Calculated properties

* AlNb on amorphous SiO2: r2SCAN with HSE06 band edges (remark: a learned potential made the glass; doubtful) Schottky barrier to the valence band 5.241 eV
* largely disordered RhTi on amorphous HfO2: r2SCAN with HSE06 band edges (remark: a learned potential made the glass; doubtful) Schottky barrier to the valence band 4.053 eV
* amorphous ZrO₂/largely disordered NiZr interface, interfacial oxygen 7 nm⁻²: r2SCAN with HSE06 band edges (remark: a learned potential made the glass; doubtful) Schottky barrier to the valence band 4.22 eV
* amorphous Zr₀.₆Y₀.₄O₁.₈ deposited on 4H-SiC: r2SCAN with hybrid band edges (remark: a learned potential made the glass) valence band offset of the semiconductor with respect to the insulator 2.185 eV
* monolayer BiOBr on ZrSiTe: r2SCAN+rVV10 with HSE06 band edges (remark: this method failed a lab check: a barrier's change between two contacts, against spectra) Schottky barrier to the valence band 3.06 eV
* amorphous ZrO₂/crystalline Mo₃ZrC₄ interface, interfacial oxygen 4.5 nm⁻²: r2SCAN with HSE06 band edges (remark: a learned potential made the glass; doubtful) Schottky barrier to the valence band 3.852 eV
* amorphous HfSiO₄/Hf₃La interface: r2SCAN with HSE06 band edges (remark: a learned potential made the glass; doubtful) Schottky barrier to the valence band 5.036 eV
* amorphous HfSiO₄/Co₃Mg interface: r2SCAN with HSE06 band edges (remark: a learned potential made the glass; doubtful) Schottky barrier to the valence band 4.935 eV